Calculated properties

crystal	symmetry	method	remark	result
LiCrCl$_{4}$	Imma, No. 74	r2SCAN+U shifted to the HSE06 gap	-	refractive index at 589 nm (along a) 1.93; refractive index at 589 nm (along b) 1.84; refractive index at 589 nm (along c) 1.95
Hf4PdC2	Cmcm	r2SCAN	-	colour CIELAB (L*) 72; colour CIELAB (a*) 4; colour CIELAB (b*) 5; colour CIELAB (C*) 6
BaTeSe	C2	r2SCAN+rVV10	-	nearest neighbours (Te–Se) 2.63 Å; nearest neighbours (Ba–Te) 3.38 Å; nearest neighbours (Ba–Se) 3.41 Å
Rb$_{2}$AgPSe$_{4}$	P$\bar{1}$, No. 2	r2SCAN+rVV10	-	hole mass (along b) 0.74 m_e; hole mass (at 17° from the normal to the bc plane) 3.1 m_e; hole mass (at 5° from the normal to the ab plane) 5.8 m_e
BaSr3Ca2Mo2O12	R3m	r2SCAN	-	mean Bader basin volume (Ba) 22.8 Å³; mean Bader basin volume (Sr) 17.9 Å³; mean Bader basin volume (Ca) 10.4 Å³; mean Bader basin volume (Mo) 8.1 Å³; mean Bader basin volume (O) 14.3 Å³
PaRuP	P-6m2	r2SCAN	-	mean Bader basin volume (Pa) 19.0 Å³; mean Bader basin volume (Ru) 17.8 Å³; mean Bader basin volume (P) 17.0 Å³
Cu$_{3}$TaTe$_{3}$S	R3m, No. 160	r2SCAN+rVV10	-	bulk modulus 41 GPa
CoZn$_{3}$	P6$_{3}$/mmc, No. 194	r2SCAN	-	volume 13 Å³ per atom
Ag6F5	C2/m	r2SCAN	-	unscreened plasma energy of free electrons 2.41 eV; least unscreened plasma energy over polarisations 1.82 eV; lowest plasmon 1.04 eV; interband onset 1.15 eV; width of clear window above plasmon 0.12 eV; sunlight absorbed by an opaque piece 76 %
Zr$_{2}$RhIr	Pm, No. 6	r2SCAN	-	states at Fermi level with spin-orbit coupling 0.61 per eV per atom; cohesive energy with spin-orbit coupling 6.60 eV/atom
C$_{18}$H$_{8}$B$_{2}$N$_{4}$S$_{4}$	P$\bar{1}$, No. 2	r2SCAN+rVV10	-	elastic constant (C44) 14.7 GPa; elastic constant (C55) 5.5 GPa; elastic constant (C66) 9.2 GPa; elastic constant (C14) -3.6 GPa; elastic constant (C15) -2.1 GPa; elastic constant (C16) 0.4 GPa
CuAsSe$_{2}$	Pna2$_{1}$, No. 33	r2SCAN shifted to the HSE06 gap	-	refractive index at long wavelengths 3.85; electronic permittivity 14.8; refractive index at 589 nm 3.67; birefringence at long wavelengths 0.915; birefringence at 589 nm 0.648; onset of direct absorption at 1 per μm 0.75 eV
CaPdSb	Pnma, No. 62	r2SCAN	-	elastic constant (C44) 42.9 GPa; elastic constant (C55) 33.9 GPa; elastic constant (C66) 28.8 GPa
Ti$_{2}$NiPd$_{9}$	P4/mmm, No. 123	r2SCAN	-	plasma frequency 2.78 eV; rms Fermi velocity 2.82 ×10⁵ m/s; resistivity times mean free path 20.6 ×10⁻¹⁶ Ω m²; lowest plasma frequency 2.35 eV; highest plasma frequency 2.98 eV; resistivity times mean free path along best axis 18.2 ×10⁻¹⁶ Ω m²
CrVS$_{3}$	R$\bar{3}$, No. 148	r2SCAN	-	mean spins with what they induce (Cr) 3 μB; mean spins with what they induce (V) 2 μB
LiNb$_{10}$O$_{18}$	P2$_{1}$/c, No. 14	r2SCAN	-	mean Bader basin volume (Li) 5.1 Å³; mean Bader basin volume (Nb) 10.9 Å³; mean Bader basin volume (O) 13.4 Å³
potassium uranium bromide (K2UBr6)	P-31m, #162	r2SCAN+rVV10 shifted to the HSE06 gap	-	refractive index at long wavelengths 1.68; electronic permittivity 2.81; refractive index at 589 nm 1.70; birefringence at long wavelengths 0.016; birefringence at 589 nm 0.017; Abbe number 34
TbErAg$_{2}$S$_{4}$	Cmm2, No. 35	r2SCAN shifted to the HSE06 gap	4f levels left out	computed onset above band gap 0.55 eV; onset of direct absorption at 10 per μm 3.33 eV; direct absorption at 589 nm 0.00 per μm; efficiency of an ideal solar cell 0.5 μm thick by direct absorption 5.7 %
ScPt$_{12}$Sn$_{3}$	P4/mmm, No. 123	r2SCAN	-	mean Bader charge (Sc) 1.73 e; mean Bader charge (Pt) -0.45 e; mean Bader charge (Sn) 1.24 e
CuC3NH4I	P-1	r2SCAN+rVV10	-	electron mass (at 24° from the normal to the bc plane) 2.5 m_e; electron mass (at 22° from c) 3.9 m_e; electron mass (normal to the ac plane) 22 m_e
Ag$_{2}$PdAuI$_{6}$	P$\bar{1}$, No. 2	r2SCAN+rVV10	-	computed least direct gap 0.23 eV; computed band gap with spin-orbit coupling 0.00 eV
Cs$_{2}$NbBrCl$_{6}$	P$\bar{1}$, No. 2	r2SCAN + SOC	-	valence spin splitting 0.00 meV; valence spin splitting coefficient α 0.00 eV Å; conduction spin splitting 0.00 meV; conduction spin splitting coefficient α 0.00 eV Å
CaIn$_{2}$SnO$_{6}$	R3, No. 146	r2SCAN	-	elastic constant (C15) 8.9 GPa
Sr$_{2}$MgIn	Fm$\bar{3}$m, No. 225	r2SCAN	-	colour CIELAB (L*) 84; colour CIELAB (a*) -5; colour CIELAB (b*) -1; colour CIELAB (C*) 5
Mg$_{6}$GaSn	P4/mmm, No. 123	r2SCAN	-	resistivity times mean free path along worst axis 11.5 ×10⁻¹⁶ Ω m²
KLi$_{3}$B$_{4}$O$_{8}$	R$\bar{3}$, No. 148	HSE06	-	computed least direct gap 7.26 eV; computed band gap with spin-orbit coupling 7.11 eV
TaRhAl$_{2}$	P4/mmm, No. 123	r2SCAN	-	elastic constant (C11) 348 GPa; elastic constant (C12) 90.5 GPa; elastic constant (C13) 142 GPa; elastic constant (C33) 243 GPa; elastic constant (C44) 136 GPa; elastic constant (C66) 70.8 GPa
CuMgNiF6	P42nm	HSE06	-	sizes of the largest moments within atomic spheres (Ni) 1.75 μB; sizes of the largest moments within atomic spheres (Cu) 0.85 μB
BaYF$_{5}$	C2/c, No. 15	r2SCAN	-	electron mass (at 17° from [10−1]) 1.6 m_e; electron mass (along [101]) 3.5 m_e; electron mass (along b) 10 m_e
CsIn(HPO$_{4}$)$_{2}$	P2$_{1}$/c, No. 14	r2SCAN	-	hole mass (along a) 3.7 m_e; hole mass (along b) 4.8 m_e
C14H16CuN8O10	P-1	r2SCAN+rVV10	-	mean electron effective mass 4.80 electron masses
Ti$_{2}$NiPd	Pmm2, No. 25	r2SCAN	-	states at the Fermi level per eV per atom of its element (Ti 3d) 1.21; states at the Fermi level per eV per atom of its element (Ni 3d) 0.54; states at the Fermi level per eV per atom of its element (Pd 4d) 0.20